Calculated properties

At the a hydrogen-like model (on r2SCAN's band mass) level, P-site O (O_{P}) in cubic Ca₂PCl (Fd-3m) (remark: a hydrogen-like estimate) shows a O's donor level below the conduction-band bottom, by HSE06 of 0.04 eV and a defect's deepest level by HSE06, from the nearer band edge of 0.04 eV.